Simulation summary

InAl3As2Sb2 (Cm) | SCAN+rVV10 | CBM effective mass: 0.16 m_0